Computed values

Task: estimate the LAK on r2SCAN geometries result for an O atom (bonded to 2 Ga and 2 Zn; 3.13 Å from the defect) at an O vacancy (charge 0; the missing O was bonded to 2 Ga and 1 Zn; nearest metals Ga at 1.7 Å, Ga at 1.8 Å, Zn at 1.9 Å, Zn at 2.9 Å and Zn at 3.6 Å) in underdense amorphous InGaZnO<sub>4</sub> of density 5.24 g/cm³ (remark: such values missed their lab check; a learned potential made the glass; the sign means little, as η is near 1).
Answer: ¹⁷O NMR quadrupolar coupling parameter C_Q -2.04 MHz